r2SCAN meta-GGA gives interstitial Os in CoSi2 (Fm-3m) a net Bader charge of osmium of -1.36 e, an Os site moment, m(Os) of 0 Bohr magnetons, a defect relaxation volume of 9.9 Å³, a closest Os-Si contact of 2.45 Å and a closest Os-Co contact of 2.64 Å.